First-principles data

Cl$_{2}$Co (C2/m, monoclinic), using the FeCl$_{2}$ cell parameters; DFT (LDA); net spin moment: 0.0 μB/atom
CaFeSi (P63/mmc); DFT-PBE; net spin moment: 0.4 μB/atom
Co$_{3}$Ni$_{3}$PtW (P$\bar{4}$m2, tetragonal); DFT (LDA); net spin moment: 0.4 μB/atom
PbSSe$_{3}$V (P3m1, trigonal); r2SCAN+rVV10; net spin moment: 0.2 μB/atom
AuCrTe$_{2}$ (P$\bar{3}$m1, trigonal); LAK; net spin moment: 0.8 μB/atom
Co4GeSi (C2/m), on the lattice of Pt4GeSi; DFT-PBE; net spin moment: 0.5 μB/atom
Se$_{4}$VW, atomically thin sheet, using the MoWSe$_{4}$ cell parameters; WC; net spin moment: 0.1 μB/atom
Cl$_{4}$Pa (I4$_{1}$/amd, tetragonal); DFT-PBEsol; net spin moment: 0.2 μB/atom
CdMnTe$_{2}$ (P4/mmm, tetragonal); DFT-PBEsol (remark: not the ground state); net spin moment: 1.2 μB/atom
orthorhombic Ba1 Cr1 K1 O3 (Cmce); DFT-r2SCAN; net spin moment: 0.0 μB/atom
hcp Ni; DFT-PBEsol; net spin moment: 0.6 μB/atom; vs experiment: Ni (fcc, Fm-3m): saturation moment per atom 0.61 μB (0 K)
BiLa$_{2}$O$_{6}$Ti (R3, rhombohedral), P = 2 GPa; DFT-PBE (remark: doubtful: the run may have ended in a false, metastable or unconverged electronic or spin state); net spin moment: 0.0 μB/atom
Mn$_{3}$NNi (Pm$\bar{3}$m, cubic), +1.5% uniaxial strain parallel to [001]; LDA (VWN); net spin moment: 0.0 μB/atom
Heusler Co$_{2}$FeIn (Fm$\bar{3}$m, cubic), +3% equibiaxial strain in (001), other strain components zero; DFT-PBE; net spin moment: 1.3 μB/atom
CrNbS2O10 (P4); LAK; net spin moment: 0.2 μB/atom
CoCu$_{3}$ (Cmmm, orthorhombic); DFT (LDA); net spin moment: 0.3 μB/atom
CrMoN$_{2}$ (P4/mmm, tetragonal); DFT-PBEsol; net spin moment: 0.5 μB/atom
CoFe$_{2}$Ni (P4/mmm, tetragonal), -0.75% uniaxial strain parallel to [100]; DFT-PBEsol; net spin moment: 1.8 μB/atom
RuRhCo2 (P4/mmm); DFT-PBE; net spin moment: 0.6 μB/atom
Al$_{2}$EuGeSn (Pnma, orthorhombic); PBE+U; net spin moment: 1.4 μB/atom
FePdNi (Imm2); WC; net spin moment: 1.2 μB/atom
B2 CoSi; SCAN; net spin moment: 0.4 μB/atom
FeMn$_{4}$O$_{8}$Zn (F$\bar{4}$3m, cubic); DFT-r2SCAN; net spin moment: 0.9 μB/atom
Se$_{6}$Sn$_{2}$V, atomically thin sheet; BLYP; net spin moment: 0.1 μB/atom